DFT results

zinc-blende AlAs (space group F-43m), H on As's site, charge +2, H relaxed off the site, no free-carrier scattering, 1e20 defects/cm³
functional: PBEsol (partly with r2SCAN force constants) + T-matrix and Boltzmann transport
remark: the same calculation in r2SCAN missed its lab check on dopants that give free carriers; the defect's scattering is probably a little low
κL (300 K, boundary MFP 20 nm): 4.96 W/mK
κL (300 K, boundary MFP 100 nm): 8.42 W/mK
κL (300 K, boundary MFP 1000 nm): 13.2 W/mK

4H-SiC (space group P63mc), Zr on C's site, 4H polytype, quasi-cubic (k) C site, charge +2, Zr relaxed off the site, no free-carrier scattering, 1e20 defects/cm³, averaged over directions
functional: r2SCAN + T-matrix and Boltzmann transport
remark: this method missed its lab check on dopants that give free carriers; the defect's scattering is probably a little low
κL at 200 K: 169 W/mK
κL at 400 K: 87.9 W/mK
κL at 600 K: 65.7 W/mK

ruthenium metal (space group P63/mmc, #194), Pd solute atom at an Ru lattice site, coherent TB on (10-12),
functional: r2SCAN meta-GGA
Pd Bader charge, tighter site in the fault plane: -0.31 e
first-neighbour distance of Pd at the tighter site in the fault plane: 2.564 Å
Bader charge on Pd in the bulk-like region far from the fault: -0.28 e
Pd nearest-neighbour distance far from the fault plane: 2.671 Å
relaxation volume far from the fault: 1.1 Å³

gaseous propene, C atom (bonded to 3 H and C), free gas-phase molecule
functional: r2SCAN+rVV10
bond distance R(C–H): 1.09 Å
bond length d(C-C): 1.49 Å

KBi2 (space group Fd-3m, #227), r2SCAN lattice parameters and atomic positions
functional: HSE06 hybrid DFT
remark: without dispersion, so weakly bound layers or chains may lie too far apart
G/A (ballistic) across (001): 0.514 ×10¹⁵ S/m²
G/A (ballistic) across (110): 0.521 ×10¹⁵ S/m²
G/A (ballistic) across (111): 0.467 ×10¹⁵ S/m²

amorphous In-Zn oxide (In:Zn = 1:1), Zn atom (neighbours O at 1.89, 1.97, 2.07 and 2.10 Å; H at 1.76 Å; nearest metal In at 3.00 Å; 1.76 Å from the defect) at interstitial H (charge 0; as H on metal; nearest metals Zn at 1.8 Å, Zn at 1.8 Å, In at 2.9 Å, In at 3.0 Å and Zn at 3.2 Å)
functional: HSE06 on r2SCAN geometries
remark: a learned potential made the glass; the structure isn't a minimum in HSE06; this form is never the stable one in HSE06
s-channel spin population in the atom's projector augmented-wave sphere: -0.006 electrons
on-site p spin magnetisation within the PAW radius: 0.007 electrons
d contribution to the atomic spin moment inside the PAW sphere: 0.063 electrons

c-elemental silicon, Cr–B defect pair (Cr_{i}–B_{Si}), lowest-energy configuration for each charge state
functional: HSE06 hybrid DFT
minimum eigenvalue of the elastic dipole tensor P(q = +1), electron chemical potential at the VBM (positive for a defect that expands the host): -7.9 eV
intermediate principal component of the defect elastic dipole in charge state +1, Fermi energy at the valence-band maximum, positive for a defect that expands the host: -4.4 eV
highest elastic dipole principal value for the defect with charge +1, Fermi level at the top of the valence band (expansion positive): -2.8 eV

a-Hf2Si2O5N2, reaction Si-O + HF → Si-F + H-O of one molecule with one Si-O bond, arithmetic mean across 2 typical bonds
functional: PBE0-D3(BJ) on r2SCAN+rVV10 geometries
remark: barely checked against measurements; a learned potential made the glass; probably about 0.2 eV too low, to judge by coupled cluster on molecules; the search is unsure in glasses with a metal; many such bonds gave no path; the molecule may have easier ways to react; at some sites the attacked bond doesn't fully break; at some sites a higher saddle may lie on the way
reaction barrier measured from the free molecule and the empty glass: 0.81 eV

nitrogen-on-oxygen substitutional defect in InGaZnO4 (amorphous), on O site, pre-defect bond distances to Ga/Zn/In = 1.89/1.95/2.12 Å
functional: HISS
remark: a learned potential made the glass; not checked against measurements, and a related check on crystals missed; a single hole may be bound too weakly; one site in one model; includes a lasting rearrangement of the glass
defect correlation energy U_eff: 0.43 eV

a-Si3N4 surface bearing 4.3 NH2 groups and 4.3 NH groups per nm², reaction C2H7ClNSi* + H* → C2H8ClNSi at a full inhibitor layer of dichlorodimethylsilane (bound by SiMe2Cl2 + H* → SiC2H6Cl* + HCl; 2.6 per nm²), in-plane cell area 1.16 nm²
functional: ωB97M-V//r2SCAN+rVV10
remark: r2SCAN+rVV10 missed its lab check on layers' densities and losses; its edge-sharing tetrahedra may be unusually reactive; one patch of a glass that a learned potential made; the products lie above the transition state; the slab has a lower form
activation energy Ea: 2.58 eV

electron-impact fragmentation of POBr3 gas into the cation POBr2⁺ and the atomic anion Br⁻
functional: CCSD(T)//ωB97X-D3(BJ)
remark: not checked against measurements
thermodynamic threshold energy at 0 K: 8.11 eV

bare α-Al2O3(0001), F atom (bonded to W; one of 4 alike) of intact adsorbed WF6, coverage 0.73 per nm²
functional: r2SCAN ΔSCF on r2SCAN+rVV10 geometries
remark: not checked against measurements; partly dissociated, with a bond stretched by over 18%; at best metastable, as a reacted form is lower; a bond of the surface opens; less sure, as electrons probably drifted into a level that the hole pulls down
ΔEB(F 1s) relative to W-bonded F in WF6 gas: -2.76 eV
final-state contribution to the F 1s core-level shift relative to F bonded to W in gas-phase WF6: -1.19 eV

Sc9Ni5Ge8 (space group Immm, #71), r2SCAN-optimized geometry with lattice parameters a < b < c
functional: HSE06 + Boltzmann transport with a constant mean free path
remark: the same calculation in r2SCAN missed its lab check; may not be converged; so anisotropic that a polycrystal's value can lie far from the mean
Hall carrier concentration nH at 295 K (from the magnitude of the mean RH): 18.3 ×10²² cm⁻³
Hall mobility at 295 K divided by the mean free path in nm: 0.131 cm² V⁻¹ s⁻¹

substitutional N on an O site with added F near the amorphous Al2O3/amorphous InGaZnO4 interface, z = 0.2 Å into amorphous InGaZnO4, with z = 0 at interface 1
functional: HSE06 hybrid DFT
remark: one site in one model; includes a wider rearrangement of the stack; its depth differs with its charge; not checked against measurements
binding energy of F relative to a free F atom (positive if bound), charge state +4 before and after binding: 5.22 eV
binding energy of F relative to a free F atom (positive if bound), charge state +3 before and after binding: 4.16 eV
dissociation energy for release of a free F atom, EF = E_VBM of a-InGaZnO4: 5.22 eV
binding energy Eb referenced to an isolated F atom, positive for a bound state, for the Fermi level at the middle of the amorphous InGaZnO4 band gap: 5.22 eV
fluorine binding energy (positive when bound, relative to the free atom) for EF at the bottom of the conduction band of amorphous InGaZnO4: 2.64 eV

Si(001)/Si4O5N2 interface, Si dangling bond (backed by three Si, a centre of the Pb family) with added S near the interface, Si side of interface 1, d = 0.9 Å
functional: HISS
remark: one site in one model; a lower structure may be missing; the passivant also bonds to other atoms; a nearby site is lower; a lower state of another sort isn't counted; includes a wider rearrangement of the stack; the same calculation in HSE06 missed its lab check
(+1/-1) charge transition level above the Si VBM: 1.26 eV

otherwise clean Si(001)-2×1, with one Ge atom in the nearest like top site that isn't bonded to the site, reaction SiH2* → SiH* + H* (decomposition of an adsorbed fragment; the group's H moves to a surface Si atom that is two bonds from its site) bridging the two atoms of one dimer (Si and Si), 2.36 nm² cell
functional: r2SCAN+rVV10
remark: not checked against measurements; the path was followed in a higher electronic state
ΔE_rxn: 0.07 eV